First-principles data

1. SnSb2Te4, 2D sheet: PBE E_vac − E_CBM 4.3 eV
2. CaFCl (P4/nmm), +1.5% (001) biaxial strain, out-of-plane dimension fixed: LDA average nearest-neighbor distance ⟨d_NN⟩ 2.514 Å, minimum first-shell distance around F 2.313 Å, maximum first-shell F–neighbour separation r_max 2.313 Å